First-principles data

formula & system & method & remark & result \\
\hline
the aqueous equilibrium [CrO2F3]⁻ + HF ⇌ [CrOF4(OH)]⁻ & - & DLPNO-CCSD(T)/CBS//B3LYP-D4 plus ωB97M-V/SMD solvation with no outer waters & not checked against measurements, and ωB97M-V/SMD's mean absolute error on binding constants is 8.1 log units; a large T1 diagnostic & log K value for the reaction at 25 °C -25.5 \\
[MoO3(C2H4NO2)(OH)]2- + C2H5NO2 = [MoO3(C2H4NO2)2]2- + H2O (aqueous) & ligand, in any protonation state: glycinate & PBE0-D3(BJ)/SMD//B3LYP-D4 with no outer waters & not checked against measurements, and ωB97M-V/SMD's mean absolute error on binding constants is 8.1 log units & log K value for the reaction at 25 °C 3.1 \\
reaction of [CrO2(O2)(H2O)] with H2O2 in water to give [CrO(O2)2(H2O)] and H2O & ligand, in any protonation state: peroxide & LC-ωPBE-D3(BJ)/SMD//B3LYP-D4 with no outer waters & not checked against measurements, and ωB97M-V/SMD's mean absolute error on binding constants is 8.1 log units & log K value for the reaction at 25 °C 5.8 \\
[TiO(OH)4]2- + HF = [TiOF(OH)3]2- + H2O (aqueous) & - & ωB97M-V/SMD//B3LYP-D4 with 12 explicit outer waters plus a DLPNO-CCSD(T) correction found without them & not checked against measurements, and ωB97M-V/SMD's mean absolute error on binding constants is 1.8 log units & log K value for the reaction at 25 °C 8.4 \\
aqueous equilibrium [SbF3(OH)]⁻ + HF ⇌ [SbF4(H2O)]⁻ & - & PBE0-D3(BJ)/SMD//B3LYP-D4 with no outer waters & not checked against measurements, and ωB97M-V/SMD's mean absolute error on binding constants is 8.1 log units & log K value for the reaction at 25 °C 3.1 \\
binding of C6H5NO2 to [MoO4]²⁻ in water to give [MoO3(C6H4NO2)(OH)]²⁻ & ligand, in any protonation state: picolinate & ωB97M-V/C-PCM//B3LYP-D4 with no outer waters & not checked against measurements, and ωB97M-V/SMD's mean absolute error on binding constants is 8.1 log units & log K value for the reaction at 25 °C 1.3 \\
reaction of [Hf(HO2)(OH)3(H2O)2] with H2O2 in water to give [Hf(HO2)2(OH)2(H2O)2] and H2O & ligand, in any protonation state: peroxide & PBE0-D3(BJ)/SMD//B3LYP-D4 with no outer waters & not checked against measurements, and ωB97M-V/SMD's mean absolute error on binding constants is 8.1 log units & log K value for the reaction at 25 °C -0.5 \\
[TiO(H2O)5]²⁺(aq) + C2H2O4(aq) ⇌ [TiO(C2H2O4)(H2O)4]²⁺(aq) + H2O & ligand, in any protonation state: oxalate & ωB97M-V/C-PCM//B3LYP-D4 with no outer waters & not checked against measurements, and ωB97M-V/SMD's mean absolute error on binding constants is 8.1 log units & log K value for the reaction at 25 °C -4.4 \\
reaction [TiCl(OH)3(H2O)2] + Cl⁻ + H⁺ ⇌ [TiOCl2(H2O)3] + H2O in aqueous solution & - & PBE0-D3(BJ)/SMD//B3LYP-D4 with 12 explicit outer waters & not checked against measurements, and ωB97M-V/SMD's mean absolute error on binding constants is 1.8 log units & log K value for the reaction at 25 °C 1.0 \\
[RuF(OH)(H2O)4]²⁺(aq) + HF(aq) ⇌ [RuF2(H2O)4]²⁺(aq) + H2O & - & LC-ωPBE-D3(BJ)/SMD//B3LYP-D4 with no outer waters & not checked against measurements, and ωB97M-V/SMD's mean absolute error on binding constants is 8.1 log units & log K value for the reaction at 25 °C 1.3 \\
solution-phase exchange [TaO(OH)4(H2O)]⁻ + H3PO4 ⇄ [Ta(HPO4)(OH)4(H2O)]⁻ + H2O (solvent: water) & ligand, in any protonation state: phosphate & PBE0-D3(BJ)/SMD//B3LYP-D4 with no outer waters & not checked against measurements, and ωB97M-V/SMD's mean absolute error on binding constants is 8.1 log units & log K value for the reaction at 25 °C 13.6 \\
reaction of [TaO(OH)3(H2O)2] with NH2OH in water to give [Ta(NH2O)(OH)4(H2O)] and H2O & ligand, in any protonation state: hydroxylamine & PBE0-D3(BJ)/SMD//B3LYP-D4 with no outer waters & not checked against measurements, and ωB97M-V/SMD's mean absolute error on binding constants is 8.1 log units & log K value for the reaction at 25 °C 6.8 \\
formation of [WO(C3H4O3)(OH)2(H2O)] from [WO2(OH)2(H2O)2] and C3H6O3 in aqueous solution with release of 2 H2O & ligand, in any protonation state: L-lactate & DLPNO-CCSD(T)/CBS//B3LYP-D4 plus ωB97M-V/SMD solvation with no outer waters & not checked against measurements, and ωB97M-V/SMD's mean absolute error on binding constants is 8.1 log units & log K value for the reaction at 25 °C 2.4 \\
aqueous equilibrium [NbO(OH)4(H2O)]⁻ + C4H6O6 ⇌ [NbO(C4H4O6)(OH)2]⁻ + 3 H2O & ligand, in any protonation state: L-tartrate & ωB97M-V/SMD//B3LYP-D4 with no outer waters & not checked against measurements, and ωB97M-V/SMD's mean absolute error on binding constants is 8.1 log units & log K value for the reaction at 25 °C 13.7; standard Gibbs free energy change for the reaction at 25 °C -78.3 kJ mol⁻¹ \\
[SiO2(OH)2]2- + C6H6O2 = [SiO(C6H4O2)(OH)2]2- + H2O (aqueous) & ligand, in any protonation state: catecholate & ωB97M-V/SMD//B3LYP-D4 with 12 explicit outer waters & not checked against measurements, and ωB97M-V/SMD's mean absolute error on binding constants is 1.8 log units & log K value for the reaction at 25 °C 0.9; standard Gibbs free energy change for the reaction at 25 °C -5.3 kJ mol⁻¹ \\
reaction of [SnF3(OH)(H2O)2] with HF in water to give [SnF4(H2O)2] and H2O & - & PBE0-D3(BJ)/SMD//B3LYP-D4 with no outer waters & not checked against measurements, and ωB97M-V/SMD's mean absolute error on binding constants is 8.1 log units & log K value for the reaction at 25 °C 5.7 \\
reaction [Hf(OH)2(H2O)6]²⁺ + HF ⇌ [HfF(OH)(H2O)5]²⁺ + 2 H2O in aqueous solution & - & ωB97M-V/SMD//B3LYP-D4 with 12 explicit outer waters plus a DLPNO-CCSD(T) correction found without them & not checked against measurements, and ωB97M-V/SMD's mean absolute error on binding constants is 1.8 log units & log K value for the reaction at 25 °C 10.5 \\
formation of [Ta(C4H2O4)(OH)3(H2O)] from [TaO(OH)3(H2O)2] and C4H4O4 in aqueous solution with release of 2 H2O & ligand, in any protonation state: maleate & PBE0-D3(BJ)/SMD//B3LYP-D4 with 12 explicit outer waters & not checked against measurements, and ωB97M-V/SMD's mean absolute error on binding constants is 1.8 log units & log K value for the reaction at 25 °C 4.6 \\
the aqueous equilibrium [NbO(OH)3(H2O)2] + C5H8O2 ⇌ [NbO(C5H7O2)(OH)2(H2O)] + 2 H2O & ligand, in any protonation state: acetylacetonate & ωB97M-V/SMD//B3LYP-D4 with no outer waters & not checked against measurements, and ωB97M-V/SMD's mean absolute error on binding constants is 8.1 log units & log K value for the reaction at 25 °C 6.3; standard Gibbs free energy change for the reaction at 25 °C -36.1 kJ mol⁻¹ \\
formation of [WO2(C2H5O2)(OH)(H2O)] from [WO2(OH)2(H2O)2] and C2H6O2 in aqueous solution with release of 2 H2O & ligand, in any protonation state: ethylene glycol & ωB97M-V/SMD//B3LYP-D4 with 12 explicit outer waters plus a DLPNO-CCSD(T) correction found without them & not checked against measurements, and ωB97M-V/SMD's mean absolute error on binding constants is 1.8 log units & log K value for the reaction at 25 °C 6.0 \\
the aqueous equilibrium [Ge(OH)4] + C2H6O2 ⇌ [Ge(C2H5O2)(OH)3] + H2O & ligand, in any protonation state: ethylene glycol & r2SCAN-D4/SMD//B3LYP-D4 with 12 explicit outer waters & not checked against measurements, and ωB97M-V/SMD's mean absolute error on binding constants is 1.8 log units & log K value for the reaction at 25 °C -0.1 \\
reaction of [Zr(C2O4)(OH)2(H2O)3] with C2H2O4 in water to give [Zr(C2O4)2(H2O)4] and H2O & ligand, in any protonation state: oxalate & LC-ωPBE-D3(BJ)/SMD//B3LYP-D4 with no outer waters & not checked against measurements, and ωB97M-V/SMD's mean absolute error on binding constants is 8.1 log units & log K value for the reaction at 25 °C 10.3 \\
reaction [RuOF4(HF)] + HF ⇌ [RuF6(H2O)] in aqueous solution & - & r2SCAN-D4/SMD//B3LYP-D4 with no outer waters & not checked against measurements, and ωB97M-V/SMD's mean absolute error on binding constants is 8.1 log units & log K value for the reaction at 25 °C -18.8 \\
the aqueous equilibrium [NbO(O2)(OH)(H2O)3] + H2O2 ⇌ [Nb(O2)2(OH)(H2O)3] + H2O & ligand, in any protonation state: peroxide & LC-ωPBE-D3(BJ)/SMD//B3LYP-D4 with no outer waters & not checked against measurements, and ωB97M-V/SMD's mean absolute error on binding constants is 8.1 log units & log K value for the reaction at 25 °C 2.4 \\